Relaxed structures from a DFT study of Ge on Y's site next to Si on Y's site in Y2O3 (Ia-3)

They can include metastable forms and reference structures, such as a clean host or a free molecule. Learned potentials proposed many of the starting structures, and made any amorphous part.

A periodic cell (GeO96SiY62, charge -2), relaxed in DD-r2SCAN (26.7% exact exchange):
160
Lattice="0 -10.5661 -10.5661 10.5661 0 10.5661 -10.5661 -10.5661 0" pbc="T T T"
O -1.594 -11.844 -9.409
O -4.127 -14.251 -9.291
O -6.541 -16.983 -8.967
Y -7.908 -18.564 -7.962
Y -4.94 -15.861 -7.913
Y -2.64 -13.212 -7.917
Y -0.339 -10.583 -7.93
O -6.545 -14.687 -6.892
O -4.011 -11.716 -6.871
O 1.224 -9.43 -6.905
O -4.107 -17.438 -6.54
O -9.015 -17.102 -6.461
O -1.161 -12.168 -6.539
O -6.666 -19.258 -6.378
O -3.678 -14.572 -6.425
O -1.628 -9.302 -6.448
Y -5.293 -13.211 -5.622
Y 0.008 -7.934 -5.637
Y -7.934 -15.528 -5.286
Y -2.649 -10.911 -5.255
Y 2.683 -10.224 -5.348
Y -2.661 -16.187 -5.246
Y -5.317 -18.482 -4.926
Y 0.009 -13.191 -4.932
O -3.664 -19.863 -4.094
O -6.915 -17.103 -4.086
O -1.604 -14.566 -4.109
O -6.443 -14.234 -4.061
O 1.55 -11.821 -4.079
O -3.699 -9.301 -4.122
O -1.146 -17.434 -3.993
O -4.144 -12.168 -3.966
O 1.131 -8.975 -4.016
O -1.191 -6.905 -4.022
O -4.029 -17.037 -3.711
O -9.346 -14.714 -3.738
O 1.279 -14.685 -3.691
O -1.31 -11.738 -3.645
O 4.02 -9.439 -3.643
Y 2.655 -13.184 -2.663
Y -0.35 -5.305 -2.653
Y -2.664 -18.456 -2.627
Y -5.669 -15.814 -2.604
Y -0.327 -15.836 -2.635
Y -2.721 -13.299 -2.626
Y -7.908 -13.211 -2.63
Y -5.041 -10.599 -2.625
Y 0.331 -10.581 -2.638
Y 5.638 -10.558 -2.633
Y -2.666 -7.96 -2.633
Y 2.631 -7.941 -2.65
O -6.828 -11.448 -1.892
O -3.84 -14.941 -1.778
O -1.286 -19.975 -1.616
O 1.29 -17.003 -1.617
O 4.032 -11.729 -1.594
O -1.321 -9.464 -1.565
O 1.21 -6.5 -1.605
O -7.172 -14.785 -1.394
O -1.139 -14.209 -1.266
O -9.477 -12.181 -1.275
O 1.187 -12.179 -1.256
O -1.158 -3.713 -1.262
O 3.677 -14.578 -1.161
O -4.144 -9.066 -1.224
O 6.449 -8.963 -1.247
O 4.113 -6.95 -1.249
O -1.637 -6.579 -1.158
O -1.565 -17.105 -1.142
O 6.892 -11.842 -1.141
O 1.576 -9.322 -1.143
O -4.05 -12.078 -0.843
Y 0.014 -18.498 -0.35
Y 5.284 -13.216 -0.341
Y -0.024 -7.948 -0.342
Y -2.644 -15.494 -0.066
Y -7.882 -10.916 -0.066
Y 2.649 -16.202 0.007
Y 2.654 -10.91 -0.003
Y 7.936 -10.222 -0.005
Y 2.619 -5.631 -0.032
Y -2.642 -4.95 0.008
Y -2.678 -10.254 0.091
Y 0.035 -13.209 0.344
Y 5.276 -7.915 0.345
Y 0.023 -2.655 0.343
Y -5.319 -7.939 0.358
Si -4.802 -12.583 0.579
O -6.426 -12.659 0.734
O -7.021 -9.146 0.89
O -4.174 -14.047 1.106
O -1.517 -11.815 1.134
O 6.882 -6.495 1.144
O 1.127 -17.417 1.244
O 1.617 -14.578 1.154
O 3.687 -9.299 1.156
O -3.663 -6.554 1.178
O 1.578 -4.042 1.176
O 4.143 -12.167 1.27
O -1.186 -8.978 1.283
O 9.409 -8.967 1.265
O 1.12 -6.919 1.284
O -1.295 -14.662 1.601
O 1.298 -11.707 1.614
O 6.558 -9.399 1.605
O 4.022 -6.436 1.608
O -1.279 -4.137 1.615
O 1.316 -1.168 1.595
O -3.956 -9.379 1.701
Ge -5.037 -10.797 2.399
Y 0.337 -15.855 2.633
Y 2.651 -13.211 2.649
Y -2.597 -13.123 2.635
Y 4.947 -10.562 2.643
Y 2.651 -7.91 2.637
Y 7.93 -7.916 2.633
Y 0.359 -5.266 2.647
Y 5.627 -5.258 2.604
Y 2.707 -2.624 2.605
Y -0.303 -10.537 2.655
Y -2.61 -7.873 2.689
O -3.93 -11.643 3.74
O 1.288 -9.387 3.689
O -1.249 -6.41 3.723
O 9.278 -6.436 3.675
O 4.054 -4.142 3.65
O 1.153 -14.235 3.99
O -1.132 -12.131 4.007
O 4.139 -8.958 3.997
O 6.418 -6.846 3.983
O 6.901 -3.983 4.037
O 1.18 -3.662 3.999
O 3.692 -11.824 4.122
O 1.627 -6.531 4.128
O -1.558 -9.269 4.157
O 3.521 -1.484 4.333
Y 5.265 -2.602 4.947
Y 0.031 -7.892 4.964
Y -2.601 -10.863 5.339
Y 2.649 -10.221 5.293
Y 7.914 -5.618 5.265
Y 2.663 -4.905 5.266
Y 0.003 -13.219 5.619
Y 5.279 -7.908 5.614
O 1.55 -11.825 6.375
O 3.676 -6.532 6.437
O 8.927 -4.023 6.434
O 1.181 -8.95 6.547
O 4.159 -3.685 6.552
O 6.452 -1.597 6.561
O 4.046 -9.348 6.829
O -1.272 -11.741 6.901
O 6.549 -6.444 6.879
Y 0.355 -10.577 7.921
Y 2.661 -7.944 7.943
Y 4.941 -5.281 7.923
Y 7.931 -2.649 7.934
O 6.551 -4.132 8.974
O 4.164 -6.873 9.29
O 1.544 -9.306 9.372

A periodic cell (GeO96SiY62, charge +2), relaxed in r2SCAN:
160
Lattice="0 -10.6089 -10.6089 10.6089 0 10.6089 -10.6089 -10.6089 0" pbc="T T T"
O -1.564 -11.878 -9.454
O -4.126 -14.296 -9.352
O -6.583 -17.015 -8.986
Y -7.954 -18.586 -8.049
Y -4.963 -15.883 -7.967
Y -2.637 -13.253 -7.96
Y -0.307 -10.615 -7.948
O -6.142 -20.192 -6.947
O -6.581 -14.731 -6.913
O -4.027 -11.765 -6.917
O 1.386 -9.491 -6.901
O -4.189 -17.529 -6.589
O -1.151 -12.212 -6.582
O -8.981 -17.193 -6.483
O -3.69 -14.633 -6.465
O -1.564 -9.334 -6.464
Y 0.05 -7.971 -5.652
Y -5.308 -13.25 -5.65
Y -2.652 -16.246 -5.303
Y -7.953 -15.559 -5.312
Y -2.649 -10.948 -5.31
Y 2.76 -10.409 -5.346
Y -5.245 -18.575 -4.972
Y -0.006 -13.263 -4.961
O -6.885 -17.213 -4.197
O 1.617 -11.885 -4.179
O -3.696 -19.97 -4.129
O -1.604 -14.646 -4.138
O -3.701 -9.337 -4.141
O 1.214 -9.041 -4.068
O -1.173 -17.516 -4.023
O -6.468 -14.299 -4.016
O -4.15 -12.212 -4.021
O -1.163 -6.912 -4.047
O 4.05 -9.46 -3.821
O -4.05 -17.107 -3.716
O 1.309 -14.752 -3.691
O -9.334 -14.736 -3.69
O -1.272 -11.771 -3.7
Y -5.654 -15.908 -2.654
Y -2.646 -13.258 -2.658
Y 2.637 -13.243 -2.656
Y 0.353 -10.604 -2.676
Y 5.627 -10.599 -2.658
Y 2.656 -7.965 -2.688
Y -0.324 -5.31 -2.653
Y -2.648 -18.568 -2.632
Y -0.341 -15.913 -2.639
Y -7.962 -13.242 -2.626
Y -4.969 -10.606 -2.648
Y -2.639 -7.975 -2.648
O -1.3 -20.057 -1.597
O 1.266 -17.078 -1.596
O -4.053 -14.724 -1.57
O 4.022 -11.752 -1.636
O -1.277 -9.478 -1.595
O 1.284 -6.481 -1.625
O -6.561 -11.76 -1.487
O -1.176 -14.314 -1.255
O -9.443 -12.2 -1.26
O 1.16 -12.24 -1.297
O -4.141 -9.004 -1.252
O 6.436 -9.025 -1.289
O 4.147 -6.913 -1.301
O -1.146 -3.686 -1.285
O 3.701 -14.628 -1.215
O -3.686 -11.89 -1.162
O 6.905 -11.888 -1.237
O 1.611 -9.339 -1.181
O -1.59 -6.586 -1.165
O -1.623 -17.18 -1.145
O -6.891 -14.611 -1.124
Y 5.307 -13.265 -0.361
Y -0.005 -18.572 -0.337
Y -5.259 -13.241 -0.331
Y 0 -7.965 -0.341
Y 2.637 -16.24 -0.005
Y -2.669 -15.576 0.03
Y 2.639 -10.957 -0.001
Y -7.942 -10.851 0.046
Y -2.685 -10.266 -0.015
Y 7.959 -10.278 0.004
Y 2.664 -5.652 -0.001
Y -2.628 -4.969 0.01
Y 5.299 -7.97 0.34
Y -5.366 -7.923 0.313
Y -0.035 -13.256 0.356
Y 0.062 -2.643 0.365
O -7.136 -9.045 0.871
O 1.568 -14.631 1.149
O -1.681 -11.881 1.176
O 3.681 -9.348 1.161
O -3.69 -6.605 1.164
O 6.899 -6.582 1.173
O 1.697 -3.998 1.204
O 1.148 -17.515 1.292
O -4.226 -14.301 1.331
O 4.135 -12.227 1.255
O -1.248 -9.008 1.277
O 9.454 -9.005 1.289
O 1.147 -6.901 1.269
O 1.235 -11.758 1.598
O 6.581 -9.451 1.609
O 4.032 -6.508 1.576
O -1.242 -4.14 1.602
O -1.356 -14.708 1.674
O -6.125 -11.66 1.681
O -4.29 -9.566 1.676
O 1.374 -1.174 1.655
Y 2.642 -13.254 2.647
Y -2.768 -13.177 2.633
Si -5.252 -10.577 2.631
Y 4.953 -10.612 2.649
Y 2.638 -7.966 2.648
Y 0.326 -15.902 2.668
Y -0.381 -10.608 2.654
Y 7.961 -7.95 2.659
Y -2.676 -7.934 2.676
Y 0.367 -5.284 2.652
Y 5.556 -5.324 2.669
Y 2.753 -2.668 2.768
O -4.089 -11.425 3.461
O 3.847 -4.372 3.571
O 1.247 -9.456 3.689
O -1.305 -6.466 3.68
O 9.317 -6.438 3.721
O 1.148 -14.29 4.032
O -1.262 -12.229 4.023
O 4.14 -8.988 4.029
O 1.18 -3.638 4.03
O 3.685 -11.875 4.137
O 6.468 -6.837 4.055
O -1.638 -9.334 4.15
O 1.568 -6.586 4.154
O 6.498 -3.71 4.406
O 3.971 -1.726 4.606
Y -0.017 -7.962 4.969
Y -2.702 -10.931 5.26
Y 2.637 -10.261 5.303
Y 2.641 -5.006 5.278
Ge 5.271 -2.717 5.301
Y 7.956 -5.656 5.355
Y -0.011 -13.25 5.639
Y 5.297 -7.961 5.651
O 8.997 -4.033 6.442
O 6.309 -1.711 6.401
O 1.585 -11.878 6.47
O 3.705 -6.577 6.475
O 4.321 -3.699 6.477
O 1.149 -8.998 6.574
O -1.354 -11.759 6.887
O 4.022 -9.461 6.922
O 6.6 -6.485 6.929
Y 0.318 -10.612 7.958
Y 2.637 -7.966 7.969
Y 4.996 -5.338 7.966
Y 7.981 -2.691 7.961
O 6.596 -4.157 8.999
O 4.144 -6.875 9.316
O 1.548 -9.359 9.411

A periodic cell (GeO96SiY62), relaxed in r2SCAN:
160
Lattice="0 -10.6089 -10.6089 10.6089 0 10.6089 -10.6089 -10.6089 0" pbc="T T T"
O -1.688 -11.863 -9.426
O -4.171 -14.294 -9.338
O -6.582 -17.02 -8.964
Y -7.959 -18.6 -8.054
Y -4.965 -15.883 -7.955
Y -2.667 -13.244 -7.953
Y -0.343 -10.612 -7.984
O -6.122 -20.194 -6.984
O -6.588 -14.732 -6.906
O -4.045 -11.747 -6.885
O 1.333 -9.446 -6.92
O -4.17 -17.527 -6.589
O -1.154 -12.223 -6.578
O -8.975 -17.193 -6.481
O -3.717 -14.632 -6.439
O -1.6 -9.321 -6.444
Y -5.318 -13.249 -5.634
Y 0.03 -7.964 -5.648
Y 2.668 -10.417 -5.416
Y -2.646 -16.243 -5.306
Y -7.953 -15.568 -5.304
Y -2.647 -10.948 -5.298
Y -5.24 -18.589 -4.988
Y 0.021 -13.257 -4.995
O -6.879 -17.229 -4.211
O -1.59 -14.642 -4.159
O -3.675 -19.931 -4.139
O 1.587 -11.888 -4.136
O -3.691 -9.338 -4.11
O 1.181 -9.052 -4.071
O -1.161 -17.516 -4.027
O -6.462 -14.32 -4.019
O -4.15 -12.214 -4.013
O -1.148 -6.913 -4.021
O 4.048 -9.498 -3.88
O -4.04 -17.103 -3.721
O 1.271 -14.758 -3.714
O -9.332 -14.749 -3.69
O -1.265 -11.793 -3.712
Y -2.65 -13.269 -2.66
Y 2.647 -13.265 -2.653
Y 0.348 -10.621 -2.671
Y 5.64 -10.608 -2.673
Y 2.661 -7.996 -2.718
Y -2.641 -18.566 -2.637
Y -5.644 -15.911 -2.646
Y -0.337 -15.919 -2.648
Y -7.951 -13.258 -2.606
Y -4.962 -10.621 -2.624
Y -2.643 -7.951 -2.639
Y -0.336 -5.29 -2.625
O 1.282 -6.528 -1.669
O -1.286 -20.064 -1.608
O 1.281 -17.08 -1.601
O -4.04 -14.734 -1.582
O 4.018 -11.746 -1.631
O -1.29 -9.482 -1.598
O -6.557 -11.786 -1.524
O -1.161 -14.316 -1.271
O -9.439 -12.226 -1.312
O 1.155 -12.23 -1.274
O 6.443 -9.002 -1.292
O 4.155 -6.949 -1.328
O -1.198 -3.669 -1.279
O -1.605 -17.189 -1.154
O 3.684 -14.624 -1.151
O -3.67 -11.9 -1.161
O 6.892 -11.87 -1.196
O 1.62 -9.355 -1.196
O -4.141 -9.01 -1.218
O -6.871 -14.633 -1.124
O -1.597 -6.577 -1.142
Y 5.299 -13.251 -0.351
Y 0.008 -7.979 -0.36
Y 0.01 -18.596 -0.343
Y -5.285 -13.205 -0.263
Y 2.649 -16.251 0.006
Y -2.657 -15.576 -0.003
Y 2.645 -10.953 -0.002
Y -2.675 -10.278 -0.001
Y 7.94 -10.262 0.002
Y 2.633 -5.668 -0.038
Y -2.644 -4.938 0.015
Y -7.918 -10.887 0.098
Y -0.005 -13.258 0.344
Y 5.291 -7.96 0.334
Y -5.352 -7.921 0.335
Y 0.027 -2.606 0.343
O -7.132 -9.024 0.864
O 1.322 -4.239 0.872
O 1.589 -14.637 1.159
O -1.629 -11.879 1.161
O 3.689 -9.338 1.158
O -3.692 -6.588 1.17
O 6.909 -6.581 1.157
O 1.152 -17.523 1.287
O -4.165 -14.312 1.296
O 4.133 -12.213 1.268
O -1.227 -9.01 1.268
O 9.428 -8.98 1.274
O 1.157 -7.01 1.275
O -5.847 -11.498 1.428
O 1.164 -0.978 1.448
O -1.301 -14.734 1.625
O 1.253 -11.76 1.608
O 6.564 -9.439 1.608
O 4.026 -6.467 1.597
O -1.339 -4.135 1.663
O -4.141 -9.512 1.8
Y -2.672 -13.264 2.617
Si -5.191 -10.555 2.605
Y 0.364 -5.281 2.567
Y 5.644 -5.331 2.647
Y 0.346 -15.916 2.663
Y 2.646 -13.254 2.654
Y -0.363 -10.598 2.653
Y 4.954 -10.605 2.656
Y 2.652 -7.958 2.653
Y 7.959 -7.961 2.66
Y -2.635 -7.908 2.669
Ge 2.833 -2.858 2.946
O -4.219 -11.554 3.565
O 1.263 -9.455 3.699
O 9.339 -6.457 3.702
O -1.279 -6.45 3.692
O 4.053 -4.252 3.784
O 1.306 -3.658 3.946
O 1.146 -14.296 4.032
O -1.237 -12.206 4.024
O 4.152 -9 4.042
O 6.468 -6.901 4.042
O 3.683 -11.877 4.14
O -1.615 -9.319 4.148
O 1.6 -6.569 4.137
O 6.915 -3.974 4.149
O 3.423 -1.676 4.29
Y 0.011 -7.943 4.961
Y 5.265 -2.677 4.987
Y -2.656 -10.923 5.309
Y 2.65 -10.26 5.311
Y 7.971 -5.642 5.31
Y 2.653 -5.011 5.342
Y -0.001 -13.256 5.653
Y 5.314 -7.966 5.664
O 1.614 -11.886 6.457
O 3.705 -6.604 6.485
O 9.007 -4.026 6.465
O 6.459 -1.584 6.521
O 1.173 -8.985 6.575
O 4.164 -3.708 6.607
O -1.291 -11.749 6.887
O 4.039 -9.47 6.933
O 6.593 -6.465 6.921
Y 0.357 -10.62 7.964
Y 2.664 -7.985 7.992
Y 4.977 -5.302 7.968
Y 7.957 -2.648 7.953
O 6.574 -4.13 9.003
O 4.165 -6.871 9.337
O 1.578 -9.367 9.413

A periodic cell (GeO96SiY62, charge -2), relaxed in r2SCAN:
160
Lattice="0 -10.6089 -10.6089 10.6089 0 10.6089 -10.6089 -10.6089 0" pbc="T T T"
O -1.6 -11.894 -9.449
O -4.146 -14.307 -9.327
O -6.57 -17.051 -9.003
Y -7.939 -18.64 -7.994
Y -0.339 -10.626 -7.962
Y -4.961 -15.925 -7.946
Y -2.651 -13.265 -7.95
O -6.574 -14.749 -6.92
O -4.025 -11.762 -6.899
O 1.233 -9.47 -6.934
O -4.126 -17.508 -6.569
O -1.164 -12.218 -6.568
O -9.049 -17.175 -6.486
O -1.633 -9.339 -6.473
O -6.683 -19.344 -6.413
O -3.694 -14.63 -6.449
Y 0.008 -7.967 -5.659
Y -5.314 -13.265 -5.644
Y 2.697 -10.265 -5.373
Y -2.672 -16.252 -5.268
Y -7.967 -15.592 -5.308
Y -2.66 -10.955 -5.277
Y 0.008 -13.245 -4.953
Y -5.337 -18.557 -4.947
O -3.68 -19.942 -4.112
O -6.943 -17.175 -4.107
O -1.613 -14.622 -4.126
O -6.467 -14.292 -4.075
O 1.56 -11.872 -4.102
O -3.713 -9.337 -4.143
O -1.149 -17.505 -4.008
O -4.163 -12.217 -3.98
O 1.136 -9.012 -4.032
O -1.193 -6.934 -4.037
O -9.382 -14.776 -3.753
O -4.043 -17.103 -3.725
O 1.284 -14.748 -3.706
O -1.315 -11.783 -3.661
O 4.035 -9.479 -3.661
Y 2.665 -13.239 -2.673
Y 0.333 -10.624 -2.65
Y 2.642 -7.973 -2.661
Y -0.351 -5.326 -2.665
Y -2.675 -18.53 -2.638
Y -5.691 -15.876 -2.614
Y -0.329 -15.9 -2.645
Y -2.733 -13.352 -2.635
Y -7.94 -13.265 -2.64
Y -5.061 -10.643 -2.634
Y 5.659 -10.602 -2.643
Y -2.676 -7.993 -2.644
O -6.855 -11.498 -1.896
O -3.856 -15.001 -1.784
O -1.292 -20.058 -1.623
O 1.296 -17.07 -1.624
O 4.045 -11.775 -1.6
O -1.327 -9.504 -1.574
O 1.219 -6.522 -1.613
O -7.195 -14.838 -1.392
O -1.142 -14.267 -1.273
O -9.517 -12.23 -1.283
O 1.188 -12.228 -1.264
O 6.473 -8.999 -1.254
O 4.132 -6.978 -1.257
O -1.16 -3.728 -1.27
O 3.692 -14.636 -1.164
O -4.163 -9.101 -1.233
O -1.643 -6.607 -1.162
O -1.573 -17.176 -1.145
O 6.919 -11.892 -1.142
O 1.583 -9.358 -1.148
O -4.069 -12.126 -0.849
Y 0.013 -18.572 -0.35
Y 5.305 -13.269 -0.342
Y -0.023 -7.981 -0.344
Y -2.655 -15.558 -0.065
Y -7.915 -10.961 -0.066
Y 2.659 -16.267 0.006
Y 2.664 -10.954 -0.003
Y 7.968 -10.264 -0.005
Y 2.63 -5.654 -0.033
Y -2.652 -4.97 0.007
Y -2.689 -10.295 0.091
Y 0.033 -13.263 0.346
Y 5.298 -7.947 0.346
Y 0.022 -2.666 0.344
Y -5.338 -7.971 0.357
Si -4.819 -12.629 0.591
O -6.457 -12.704 0.748
O -7.039 -9.194 0.905
O -4.197 -14.114 1.112
O -1.523 -11.863 1.137
O 6.91 -6.526 1.147
O 1.623 -14.635 1.157
O 3.701 -9.334 1.159
O -3.678 -6.579 1.18
O 1.583 -4.058 1.177
O 1.13 -17.488 1.251
O 4.162 -12.216 1.277
O -1.187 -9.014 1.289
O 9.45 -9.003 1.272
O 1.122 -6.948 1.291
O -1.302 -14.724 1.609
O 1.305 -11.753 1.621
O 6.587 -9.439 1.612
O 4.035 -6.461 1.614
O -1.287 -4.156 1.622
O 1.323 -1.172 1.603
O -3.97 -9.406 1.701
Ge -5.072 -10.831 2.417
Y 0.337 -15.919 2.644
Y -2.61 -13.175 2.646
Y 2.661 -7.942 2.647
Y 7.962 -7.949 2.644
Y 5.65 -5.281 2.615
Y 2.716 -2.638 2.613
Y 2.661 -13.264 2.66
Y -0.304 -10.58 2.665
Y 4.968 -10.604 2.654
Y -2.62 -7.901 2.697
Y 0.36 -5.288 2.657
O 1.294 -9.427 3.704
O 9.314 -6.46 3.69
O -1.255 -6.431 3.739
O 4.067 -4.163 3.666
O -3.947 -11.695 3.768
O 1.156 -14.293 4.005
O -1.134 -12.179 4.021
O 4.158 -8.994 4.011
O 6.442 -6.876 3.997
O 1.184 -3.676 4.013
O 3.706 -11.874 4.141
O 1.633 -6.559 4.147
O 6.929 -4 4.056
O -1.566 -9.304 4.175
O 3.546 -1.48 4.334
Y 0.03 -7.924 4.985
Y 5.289 -2.615 4.967
Y 2.659 -10.263 5.314
Y 7.946 -5.64 5.286
Y 2.673 -4.927 5.288
Y -2.611 -10.906 5.362
Y 0.002 -13.273 5.641
Y 5.3 -7.941 5.636
O 1.557 -11.874 6.4
O 3.691 -6.561 6.462
O 8.963 -4.037 6.458
O 1.183 -8.986 6.576
O 4.174 -3.699 6.58
O 6.475 -1.605 6.593
O -1.278 -11.787 6.931
O 4.06 -9.39 6.857
O 6.577 -6.467 6.907
Y 0.356 -10.619 7.954
Y 2.671 -7.975 7.974
Y 4.961 -5.303 7.955
Y 7.962 -2.66 7.967
O 6.578 -4.151 9.01
O 4.18 -6.902 9.326
O 1.554 -9.341 9.415
